DFT results

Compound	System	Theory	Spin magnetic moment within the atom-centered spheres of the SiCl at 9.75 fs into the trajectory [μ_B]	Spin magnetic moment within the atom-centered spheres of the SiCl at 20.26 fs into the trajectory [μ_B]	Spin magnetic moment within the atom-centered spheres of the SiCl at 33.87 fs into the trajectory [μ_B]	Spin magnetic moment within the atom-centered spheres of the SiCl at 49.2 fs into the trajectory [μ_B]	Spin magnetic moment within the atom-centered spheres of the SiCl at 66.8 fs into the trajectory [μ_B]	Spin magnetic moment within the atom-centered spheres of the SiCl at 91 fs into the trajectory [μ_B]
(100) silicon substrate, originally bare with buckled dimers in a p(2×2) pattern, that has taken up 1.7 × 10¹⁴ HCl/cm²	recoil ejection of SiCl from the surface, COM kick to SiCl along the outward normal, E_recoil = 9.443 eV, 3 Si-Si bonds to slab, group's Si at depth 1.94 Å from topmost atom, A_cell = 1.18 nm², T = 0 K, one run	r2SCAN molecular dynamics	0.00	0.00	0.00	0.00	0.00	0.00